First-principles data

With DD-PBE0 on HSE06 geometries, we obtain for a Si–vacancy defect pair (Si_Ga–V_Ga) in 3C-GaP (charge -1, spin 1/2, about C1 symmetry, nucleus: P with 3 Ga at 2.35 Å, with the most spin) (remark: the isotropic part lacks core polarization) a ³¹P Fermi contact hyperfine constant of 417 MHz and a dipolar ³¹P hyperfine coupling T (A∥ = A_iso + 2T) of 186 MHz.